| formula | space group | case | theory | remark | surface formation energy [J m⁻²] |
|---|---|---|---|---|---|
| BRh₂ | #62 | (010) facet, d_slab = 5.7 Å | DFT-PBEsol | - | 2.33 |
| Au₃In₃Sn₂ | #25 | (110) facet, d_slab = 4.8 Å | PET-MAD-S 1.6 (machine-learned potential) | - | 0.39 |
| HgS₃Zn₂ | #36 | (010) facet, d_slab = 10.2 Å | PET-OMAD-S (machine-learned potential) | - | 0.43 |
| Co₃Ni₂Ru₂ | #8 | (010) facet, d_slab = 8.9 Å | DFT-r2SCAN | doubtful | 2.53 |
| B₄Fe | #58 | (010) facet, d_slab = 5.3 Å | MACE-MPA-0 (machine-learned potential) | - | 3.33 |
| Cd₂Cs₂OSe₂ | #12 | (010) facet, d_slab = 10.8 Å | SevenNet-0+D3(BJ) (machine-learned potential) | - | 0.40 |
| CSi₆Sn | #8 | (010) facet, d_slab = 5.5 Å | TPSS | doubtful: it includes the strain energy of another functional's geometry | 0.95 |
| BaO₃Ti | #11 | (001) facet, d_slab = 12.6 Å | rigid-ion Morse (force field) | - | 0.44 |